| Formula | Functional | Remark | Optical dielectric constant of the film along the surface normal |
|---|---|---|---|
| orthorhombic SrZrO$_{3}$(010)/Rh(100) | r2SCAN+rVV10 | this method missed its lab check | 4.25 |
| HfO$_{2}$(011) [Pbca]/Pt(111) | r2SCAN+rVV10 | this method missed its lab check | 4.80 |
| cubic ZrO$_{2}$(110) (distorted by relaxation)/TiN(100) | r2SCAN+rVV10 | this method missed its lab check | 5.32 |
| Ca(OH)$_{2}$(0001)/Ni(111) | r2SCAN+rVV10 | this method missed its lab check | 2.49 |